DFT results

Calculations on a Ga atom (bonded to 4 O; 1.79 Å from the defect) at an O vacancy (charge +2; the missing O was bonded to 3 Ga; nearest metals Ga at 1.8 Å, Ga at 2.3 Å, Ga at 2.4 Å, Ga at 2.5 Å and In at 3.5 Å) in amorphous In-Ga-O with In:Ga = 1:5 with HSE06 on r²SCAN geometries (remark: such values missed their lab check; a learned potential made the glass) yield a ⁷¹Ga QCC (C_Q) of 8.4 MHz.

With LAK on r²SCAN geometries, we obtain for a Ga atom (bonded to 4 O; 3.58 Å from the defect) at an O vacancy holding one H (charge -1; as H on metal; the missing O was bonded to 3 Ga; nearest metals Ga at 1.7 Å, Ga at 1.7 Å, Ga at 2.0 Å, Ga at 3.3 Å and Ga at 3.3 Å) in glassy Ga2O3 (remark: such values missed their lab check; a learned potential made the glass; metals trap two of the electrons; the sign means little, as η is near 1) a ⁷¹Ga QCC (C_Q) of 10.4 MHz.